Computed values

[r2SCAN+U] Ca₂CrTaO₆ (space group C2/m, no. 12): total magnetic moment per atom = 0.00 μB per atom
[r2SCAN+U] cerium scandate (space group Pnma, no. 62): total magnetic moment per atom = 0.00 μB per atom
[DFT (r2SCAN)] CuWO₃F₂ (space group P2₁/m, no. 11): total magnetic moment per atom = 0.00 μB per atom
[r2SCAN+rVV10] Cs₂UTe₃ (space group C2/m, no. 12): total magnetic moment per atom = 0.00 μB per atom